With PET-MAD-S 1.6 (machine-learned potential), we obtain for Ga2S2Te (I4/mmm) a V/N of 20.1 Å^3/atom.
With PBEsol, we obtain for Lu2CH2 (No. 119) a me* of 1.62 m_0.